compound  space group  system  theory  remark  result
surface reaction TiI(ads) + H(ads) → Ti(ads) + HI(ads) on Ti5Si3(0001), Si/Ti-terminated  -  -  r2SCAN+rVV10//rev-vdW-DF2  this method puts whole depositions too far uphill; run without spin, with rev-vdW-DF2's change with spin added; the program warned about an electronic state  Δ_rE for separately adsorbed species 3.29 eV
amorphous SiO2 surface with 4.1 fluorine atoms per square nanometer  -  etch step (*O)2SiF2 + NF3(g) → (*O)SiF3 + *ONF2 (NF3 breaking the Si-O back bond), fourfold-coordinated Si, initially 1.56/1.58 Å from its F neighbors and 1.60/1.61 Å from its O neighbors, 1.61 Å bond dissociates, 1.45 nm² simulation cell  HSE06-D3(BJ)//r2SCAN+rVV10  not checked against measurements; one patch of a glass that a learned potential made; one site of one small amorphous model; the surface is metastable, as it has a lower form  binding energy of the reactant to the surface (negative if bound) -0.20 eV; reaction energy from separated reactants to product -0.19 eV; reaction energy ΔE at the best site identified (product minus isolated reactants) -0.30 eV
amorphous oxide with a metal composition of In:Ga:Zn = 2:3:1  -  O atom (bonded to 1 In, 1 Ga and 2 Zn; to 1 In, 1 Ga and 1 Zn without the defect; 3.99 Å from the defect) at interstitial H (charge -1; as a hydroxyl; nearest metals Zn at 2.3 Å, Ga at 2.5 Å, In at 2.7 Å, In at 3.0 Å and Ga at 3.1 Å)  LAK on r2SCAN geometries  such values missed their lab check; a learned potential made the glass; it may ionize in a larger cell; metals trap two of the electrons, and in HSE06 such forms are almost never as stable as charge +1; includes a lasting rearrangement of the glass; the sign means little, as η is near 1  ¹⁷O QCC (C_Q) 2.66 MHz
V atom inserted into amorphous W64B20N16  -  relaxation started from the biggest holes in the network, averaged over sites  PBEsol on r2SCAN geometries  the same calculation in r2SCAN missed its lab check; a learned potential made the glass; some hops don't start from their lowest state; single hops understate the barrier to diffusion  E_m of the easiest single hop 1.99 eV; dissolution energy at the saddle point of the lowest-barrier hop, relative to bulk V 1.34 eV
vacancy-compensated Pr-doped Pca2₁ Hf0.5Zr0.5O2, Pr on 12.5% of cation sites and vacancies on 3.12% of O sites  -  stress-free, Hf14Zr14Pr4O62 SQS supercell, one configuration  HSE  not checked against measurements  mean optical dielectric constant 4.44
alpha-germanium  -  Ga–N complex (GaGe–NGe), at the measured lattice, charge -1, spin 1/2, about C3v symmetry, nucleus: Ge with 4 Ge at 2.45 to 2.46 Å, 8.27 Å from the atom with the most spin, mean of 6 alike  PBEsol on HSE06 geometries  the cell is far too small for this state; sensitive to the k-mesh; the isotropic part lacks core polarization  ⁷³Ge Fermi contact hyperfine interaction -13.0 MHz; ⁷³Ge dipolar hyperfine constant T (A∥ = a_iso + 2T) -0.23 MHz
a Si vacancy with added H near the interface of SiO2 on Si0.75Ge0.25(001) strained to Si  -  3.5 Å into the Si0.75Ge0.25 from interface 1  HSE  one site in one model; the defect moves or rebonds away from this site  total spin magnetization in charge state 0 1 μB; nearest-neighbor distance of the H atom, to Si, charge state 0 1.507 angstrom; IAO partial charge on H (charge state 0) -0.12 e; largest Hirshfeld atomic magnetic moment, on Si, in charge state 0 0.48 μB
hydroxylated wurtzite ZnO(10-10) with 3.0 terminal OH, 3.0 bridging OH and 3.0 H2O per nm²  -  Al atom (in C2H6Al; bonded to 2 C, and to 2 O of the surface) of the adsorbed product of the step O-H* + AlMe3 → O-AlMe2* + CH4, surface coverage 0.75 nm⁻²  HSE06 ΔSCF on r2SCAN+rVV10 geometries  not checked against measurements; the product may have lower forms  Al 2p3/2 binding energy shift relative to Al bonded to 3 C in gas-phase trimethylaluminum -1.68 eV
charge-compensated Al-doped tetragonal Hf0.5Zr0.5O2 (P42/nmc) with Al on 12.5% of cation sites and vacancies on 3.12% of O sites  -  -2% biaxial strain relative to the polar phase's (111) plane, lowest-energy orientation for this phase, one Hf14Zr14Al4O62 SQS cell  HSE06 on r2SCAN+rVV10 geometries  the same calculation in r2SCAN+rVV10 missed its lab check; the monoclinic phase is strongly distorted; the tetragonal cell is distorted, and is tetragonal only on average  excess energy over the monoclinic thin film -22.5 meV per formula unit
MeOH adsorbed on GaAs(100)-(2×2), ending in As dimers with one H each  -  associative (non-dissociative) adsorption at 0.78 nm⁻²  r2SCAN+rVV10  not checked against measurements  ΔE_ads (negative means binding) -0.41 eV
cubic BN (F-43m) containing 2.7×10²¹ cm⁻³ substitutional C on B sites (3.12% site fraction)  -  periodic doping, neutral charge state, lattice vectors held at pristine r2SCAN values, 3m symmetry at the dopant, SOC off  TASK on r2SCAN geometries  not checked against measurements  calculated mean energy of the majority-spin in-gap impurity band above the valence band maximum 3.53 eV; calculated minimum energy E_min of the impurity-derived majority-spin gap states (vs. VBM) 3.20 eV; calculated in-gap impurity band (IB) upper edge for majority spin (VBM = 0) 3.65 eV; occupation of the spin-up (majority) impurity band in the bandgap 100 %; C-projected weight of the in-gap impurity band (majority spin) 45 %; fraction of the majority-spin in-gap impurity band localized on the nearest neighbors of C 32 %
scandium trialuminide  Pm-3m  random distribution of Sb on the Al sublattice, 4% of Al sites, equivalent to 2.9 per 100 total lattice sites  r2SCAN on PBEsol geometries  -  N(E_F) 0.34 states/(eV atom)
gaseous RuOCl4  -  name: tetrachlorooxoruthenium  G0W0@ωB97X-D3(BJ)//ωB97X-D3(BJ)  not checked against measurements  IE of occupied level 13, numbered from the top with degenerate levels merged 25.8 eV; IE of occupied level 14, numbered from the top with degenerate levels merged 31.2 eV
fluorinated (-111)-oriented slab of monoclinic HfO2 with 18.3 × 10¹⁴ fluorine atoms per cm²  -  reaction Hf* + 4 F* + 2 CH3CN(g) → Hf vacancy + HfF4(CH3CN)2(g) at a top Hf atom (originally bonded to 6 F; already out on the surface, 6.3 Å from its lattice site), reconstructed surface, 1.31 nm² cell  HSE06-D3(BJ)//r2SCAN+rVV10  not checked against measurements; the surface has many rebuilt forms, and lower ones may exist; the surface is metastable, as it has a lower form  overall reaction energy, normalised to the number of atoms removed 1.21 eV
an N dangling bond (backed by three Ga) with added F near the interface of SiO2 on the polar faces of GaN  -  1.1 Å into the GaN from interface 2, the N face, (000-1), of GaN against SiO2  HISS  one site in one model; a metastable level in HSE06; a lower structure may be missing; a nearby site is lower; a lower state of another sort isn't counted; the carrier is trapped on other atoms nearby; the same calculation in HSE06 missed its lab check  defect transition level (+1/0) above E_V of GaN 0.66 eV
crystalline FeF3  R-3c  etch reaction FeF3(s) + 2 CH4(g) → FeF(CH3)2(g) + 2 HF(g)  r2SCAN+rVV10  -  overall reaction energy, normalised to the number of atoms removed 5.51 eV
m-zirconium(IV) oxide  -  Nb–Y complex (NbZr–YZr), charge -1, spin 1/2, about C1 symmetry, nucleus: Nb with 7 O at 2.01 to 2.28 Å, part of the defect and with the most spin  r2SCAN on HSE06 geometries  -  integrated spin magnetization in the atom's Voronoi volume 0.721 electrons
InGaZnO4 (amorphous, quench rate = 270 K/ps)  -  random O atom, pristine  r2SCAN with a full core hole  such values missed their lab check; a learned potential made the glass  average O K-edge XAS onset for the 8 atoms with 2 In and 1 Ga nearest neighbors (σ_abs = 0.25 Mb, 1 eV broadening, calibrated against the measured peak of ZnO) 531.78 eV; mean O K-edge absorption onset over the 3 sites bonded to 2 In, 1 Ga and 1 Zn (cross-section threshold 0.25 Mb, 1 eV broadening, calibrated to the measured ZnO peak) 532.20 eV; average O K-edge XAS onset for the 3 atoms with 2 In and 2 Zn nearest neighbors (σ_abs = 0.25 Mb, 1 eV broadening, calibrated against the measured peak of ZnO) 531.92 eV; average O K-edge XAS onset for the 5 atoms with 3 In and 1 Zn nearest neighbors (σ_abs = 0.25 Mb, 1 eV broadening, calibrated against the measured peak of ZnO) 531.80 eV; average O K-edge XAS onset for the 5 atoms with 1 In and 2 Ga nearest neighbors (σ_abs = 0.25 Mb, 1 eV broadening, calibrated against the measured peak of ZnO) 532.43 eV; mean O K-edge absorption onset over the 6 sites bonded to 1 In, 1 Ga and 1 Zn (cross-section threshold 0.25 Mb, 1 eV broadening, calibrated to the measured ZnO peak) 531.96 eV
amorphous In-Zn mixed oxide with a molar In-to-Zn ratio of 1:2  -  O atom (bonded to 3 In and 1 Zn; 3.76 Å from the defect) at interstitial H (charge +1; as a hydroxyl; nearest metals Zn at 2.3 Å, Zn at 2.4 Å, In at 2.5 Å, Zn at 2.5 Å and Zn at 2.6 Å)  LAK on r2SCAN geometries  such values missed their lab check; a learned potential made the glass  ¹⁷O QCC (C_Q) 2.64 MHz
AlEt3 adsorbed on GaN(0001), with NH2 on three in four of the top Ga atoms and NH3 on the rest  -  associative (non-dissociative) adsorption at 0.95 nm⁻²  r2SCAN+rVV10  the slab has an unscreened polarization field  minimum Al-N distance between adsorbate Al and surface N 2.10 angstrom; largest adsorption-induced change in Al-C bond length 0.038 angstrom
a-Ru72Al18C10  -  melted and then quenched  r2SCAN on PBEsol geometries  some light atoms bonded to each other; a learned potential made the glass  electronic density of states at the Fermi energy 0.79 states/(eV atom)
HfO2 (amorphous) on WSe2 (monolayer)  -  O dangling bond (backed by one Hf) (charge -1; 1.0 Å into the amorphous HfO2 from the interface; nearest its centre are O at 0.0 Å, Hf at 1.8 Å and O at 3.0 Å) in a stack  PBEsol on HSE06+D3(BJ) geometries  atoms' shifts narrowly missed their lab check; one small model of the interface  initial-state O 1s XPS shift produced by the defect at a single atomic site 0.0 Å from its center -1.59 eV; initial-state Hf 4f XPS shift produced by the defect at a single atomic site 1.8 Å from its center -1.22 eV; initial-state O 1s XPS shift produced by the defect at a single atomic site 3.0 Å from its center -0.24 eV; initial-state Se 3d XPS shift produced by the defect at a single atomic site 3.0 Å from its center -0.15 eV; defect-induced O 1s core-level binding energy shift (initial-state approximation, single atom at 3.1 Å from the defect centre, lower-valued of 2 groups there) -0.38 eV; mean initial-state O 1s core-level shift (CLS) in binding energy due to the defect for 2 atoms at 3.1 Å from its centre (higher in value of 2 inequivalent sets there) -0.17 eV
amorphous In-Ga mixed oxide with a molar In-to-Ga ratio of 1:1  -  O atom (bonded to 3 In and 1 Ga; 2.83 Å from the defect) at an O vacancy with one H 2.1 Å away (charge -1; as H on metal; the missing O was bonded to 3 Ga; the metals nearest to the vacant site are Ga at 1.7 Å, In at 1.7 Å, Ga at 2.7 Å, Ga at 3.3 Å and Ga at 3.4 Å)  LAK on r2SCAN geometries  such values missed their lab check; a learned potential made the glass; metals trap two of the electrons, and in HSE06 such forms are almost never as stable as charge +1; includes a lasting rearrangement of the glass  ¹⁷O QCC (C_Q) -2.56 MHz
amorphous oxide with a metal composition of In:Ga:Zn = 5:1:3  -  In atom (bonded to 6 O; to 5 O without the defect; 3.72 Å from the defect) at an O vacancy (charge +2; the missing O was bonded to 2 In and 2 Zn; nearest metals Zn at 2.4 Å, In at 2.6 Å, Zn at 2.6 Å, In at 2.7 Å and In at 3.3 Å)  r²SCAN  such values missed their lab check, which had only other elements; a learned potential made the glass; includes a lasting rearrangement of the glass; the sign means little, as η is near 1  ¹¹⁵In C_Q 367 MHz; quadrupolar asymmetry parameter η_Q 0.99
N on O's site near the interface of amorphous Al2O3 on amorphous InGaZnO4  -  0.6 Å into the amorphous InGaZnO4 from interface 2  HSE  one site in one model; shallow levels aren't counted; includes a wider rearrangement of the stack; a more oxidized form may be more stable; its depth differs with its charge  energetically favored charge state with the Fermi level at the top of the valence band of amorphous InGaZnO4 5 e; q(E_F = E_CBM), a-InGaZnO4 -1 e
InAlP2  P-4m2  Co incorporated on the Al sublattice (CoAl)  r²SCAN  -  shortest Co–P bond length, q = +1 2.20 angstrom; Co off-site displacement, q = +1 0.06 angstrom; shortest Co–P bond length, q = -1 2.33 angstrom; Co off-site displacement, q = -1 0.00 angstrom; shortest Co–P bond length, q = -2 2.29 angstrom; Co off-site displacement, q = -2 0.14 angstrom
insertion channel of the gas-phase SiF2 + SiH(CH3)3 reaction leading to CH3Si(CH3)2SiHF2  -  -  CCSD(T)//ωB97X-D3(BJ)  the same calculation in ωB97M-V missed its lab check on activation energies  enthalpy of activation at 298 K (singlet pathway, from separated reactants) 96.3 kJ mol⁻¹
1T-HfS2  P-3m1  K on Hf's site  r2SCAN+rVV10 with HSE06 band edges  -  highest stable defect charge state 1 e
Nd-doped antipolar orthorhombic Pbca HfO2 with 6.25% Nd on the cation sites and 1.56% charge-compensating O vacancies on the O sites  -  -2% biaxial strain relative to the polar phase's (001) plane, lowest-energy orientation for this phase, one Hf30Nd2O63 SQS cell  GGA-PBEsol  not checked against measurements  smallest pseudocubic lattice constant 4.940 angstrom; pseudocubic lattice parameter b_pc, with a_pc ≤ b_pc ≤ c_pc 5.149 angstrom; longest edge of the pseudocubic cell 5.252 angstrom
a shorted capacitor of wurtzite AlN (0001) between W(110) electrodes  -  8 cation planes thick, bcc W strained to fit the film, abrupt single-domain model, polarized from bottom to top, with one N vacancy in the layer of cation plane 6 from the bottom, one per 42 Å², neutral cell, planes counted from the interface that the polarization points away from  r2SCAN+rVV10  not checked against measurements  polar cation–anion off-centring along the film normal in cation layer 8 0.71 angstrom
zinc-blende SiGe  -  Ni incorporated on the Si sublattice (NiSi), ordered alloy, near-C3v defect with charge q = -2 and electron spin S = 1  r2SCAN on HSE06 geometries  -  summed spin population Σρ(Ge) 0.55 electrons; summed spin population Σρ(Ni) 1.05 electrons; summed spin population Σρ(Si) 0.39 electrons
amorphous In-Zn oxide (In:Zn = 1:5)  -  Zn atom (with a share of the trapped electrons; neighbours O at 1.92, 2.01 and 2.01 Å; nearest metal In at 2.52 Å; 1.91 Å from the defect) at an O vacancy with one H 3.5 Å away (charge -1; as H on metal; the missing O was bonded to 1 In and 3 Zn; the metals nearest to the vacant site are In at 1.6 Å, Zn at 1.9 Å, Zn at 2.6 Å, Zn at 2.6 Å and Zn at 3.0 Å)  r²SCAN  a learned potential made the glass; metals trap two of the electrons, and in HSE06 such forms are almost never as stable as charge +1; includes a lasting rearrangement of the glass  number of s electrons gained within the atom's sphere on introducing the defect 0.06